DFT results

LAK gives zinc-blende InBi a calculated band gap of 0.0 eV. PBEsol gives Sc$_2$InYN$_4$ (#65) a calculated smallest direct gap of 0.693 eV.